DFT results

Formula & Symmetry & System & Theory & Remark & Result & experimental value \\
\hline
tetragonal CuInGeSe$_4$ & I-4 & - & r2SCAN+rVV10 & - & total magnetic moment per atom 0.00 μB per atom & - \\
half-Heusler TiPtSn & F-43m & - & DFT-HSE06 & - & calculated minimum direct band gap 2.21 eV; mass per unit volume 10.24 g/cm³; energy relative to the most stable decomposition products -257 meV/atom & - \\
NaK2OBr & P4/mmm, No. 123 & - & r2SCAN, harmonic & - & r2SCAN wavenumber of the lowest Γ-point optical phonon (negative when imaginary) 36 cm^-1; ω$_{max}$(Γ) (r2SCAN, no LO-TO splitting) 417 cm^-1; lowest r2SCAN phonon frequency at zone-boundary points q = G/2 (negative if imaginary) -41 cm^-1; largest imaginary phonon frequency (r2SCAN, given as negative, 0 if none) -41 cm^-1; maximum phonon frequency (r2SCAN) 455 cm^-1 & - \\
trigonal Mg$_2$VO$_3$ & P-3m1 & - & r2SCAN+U+rVV10 & - & bulk modulus 176 GPa & - \\
tetragonal KCaP & P4/nmm & - & DFT-r2SCAN & - & cell volume per atom 31.3 Å^3/atom & - \\
AgPtO2 & P2/m & - & DFT-HSE06 & - & calculated energy band gap 1.66 eV & - \\
tetragonal TiNbIr$_2$ & P4/mmm & - & DFT-r2SCAN & - & total magnetic moment per atom 0.00 μB per atom & - \\
CuAl2-type diiron boride & - & - & DFT-r2SCAN & - & total magnetic moment per atom 1.55 μB per atom & saturation moment per atom 1.27 μB (CuAl2 type) \\
TlBiP2S6 & P21 & (102) surface & r2SCAN+rVV10 & - & E$_{surf}$ 0.31 J/m2 & - \\
tetragonal NaTlBi$_2$ & P4/mmm & (211) surface plane & DFT-r2SCAN & perhaps lowered by a distortion & E$_{surf}$ 0.28 J/m2 & - \\
monoclinic GaAl$_2$(PO$_4$)$_3$ & C2 & - & DFT-r2SCAN & - & cell volume per atom 12.9 Å^3/atom & - \\
monoclinic Mg$_3$(BO$_3$)(OH)$_2$F & Pm & - & derived from the RPA on the volume (on r2SCAN's orbitals) & - & density (RPA) 2.845 g/cm³ & - \\
trigonal selenium & P3$_1$21 & - & r2SCAN+rVV10 & - & calculated energy band gap 1.07 eV & band gap 1.74 eV (hexagonal, 300 K) \\
hexagonal Li$_2$NbH$_6$ & P-62m & - & the RPA on a reaction (on r2SCAN's orbitals, with some energies from r2SCAN) & from its rivals & mean ΔE$_{RPA}$ for complete H$_2$ loss 0.74 eV per molecule & - \\
tetragonal MgAl$_2$SiN$_4$ & I-42m & - & AFQMC on the volume (with the RPA's size correction) & - & bulk modulus from auxiliary-field quantum Monte Carlo 194.7 GPa; volume from auxiliary-field quantum Monte Carlo 10.58 Å^3/atom; volume correction ΔV/V from AFQMC 0.9 % & - \\
K2AlH5 & P4/mmm & - & DFT-r2SCAN & - & formation energy from the elements -0.32 eV atom⁻¹ & - \\
orthorhombic ZrSn$_2$Se$_4$ & Pbam & - & r2SCAN+rVV10 & - & calculated energy band gap 0.70 eV & - \\
cubic Zr$_3$V$_3$C & Fd-3m & - & PBEsol+DMFT at 600 K with a fixed double counting, paramagnetic & - & energy gap from paramagnetic DMFT 0.0 eV; DMFT mass renormalization 1.22; γ per formula unit (DMFT) 22.0 mJ/(mol K²); largest DMFT instantaneous local moment m$_{inst}$ along the spin quantisation axis 1.98 μ_B; maximum single-axis long-lived local moment of the paramagnetic phase from DMFT 0.54 μ_B & - \\
Mo2GaAgO8 & C2/c, No. 15 & - & DFT-HSE06 & - & calculated energy band gap 2.47 eV & - \\
tetragonal silicon disulfide & I-42d & - & DFT-HSE06 & - & calculated minimum direct band gap 4.15 eV & - \\
orthorhombic BaZn$_2$O$_3$ & Immm & - & DFT-r2SCAN & - & shear modulus μ 56 GPa; Young's modulus (Y) 146 GPa & - \\
chalcopyrite magnesium silicon phosphide & I-42d & - & r2SCAN's bands and phonons, by Fröhlich's formula & - & Fröhlich polaron coupling constant for the carrier type with stronger coupling, using phonons from r2SCAN 0.3 & - \\
Fe2B2O5 & P-1 & - & the RPA on the spins' coupling (on r2SCAN+U's orbitals) & too small to rank the orders & E$_{AFM}$ − E$_{FM}$ (RPA) -3 meV per magnetic atom & - \\
CaCuP & P63/mmc & (10-12) surface & DFT-r2SCAN & - & E$_{surf}$ 1.00 J/m2 & - \\
Ga4GeSb2Se & I-4 & - & DFT-r2SCAN & - & formation energy from the elements -0.28 eV atom⁻¹ & - \\
B1 cesium fluoride & - & no spin & DFT-r2SCAN & - & shear modulus μ 10.7 GPa; Young's modulus (Y) 28.2 GPa & CsF (NaCl structure, Fm-3m): shear modulus 9.61 GPa (polycrystal, 298 K, Voigt-Reuss-Hill average of single-crystal constants, from single-crystal elastic constants), Young's modulus 25.41 GPa (polycrystal, 298 K, Voigt-Reuss-Hill average of single-crystal constants, from single-crystal elastic constants) \\
YTaGe & P4/nmm & - & DFT-r2SCAN & - & formation energy from the elements -0.70 eV atom⁻¹ & - \\
orthorhombic LaMnSi$_2$ & Cmcm & - & DFT-r2SCAN & - & mass per unit volume 5.29 g/cm³; energy relative to the most stable decomposition products -2 meV/atom; cohesion energy 4.78 eV atom⁻¹; density of states at the Fermi energy 0.38 per eV per atom & - \\
orthorhombic HfMoSi & Pnma & - & DFT-r2SCAN & - & mass per unit volume 10.19 g/cm³; energy relative to the most stable decomposition products -64 meV/atom; cohesion energy 6.32 eV atom⁻¹; density of states at the Fermi energy 0.38 per eV per atom & - \\
orthorhombic TiTaSi & Fddd & - & DFT-r2SCAN & - & bulk modulus 190 GPa & - \\
orthorhombic Ca$_2$AlCrO$_5$ & Ima2 & (011) surface plane & DFT-r2SCAN & may be polar & E$_{surf}$ 1.64 J/m2 & - \\
orthorhombic Hf$_2$ZrSi$_2$ & Pmc2$_1$ & - & the RPA on the bulk modulus (on r2SCAN's orbitals) & - & B$_{RPA}$ 147.4 GPa & - \\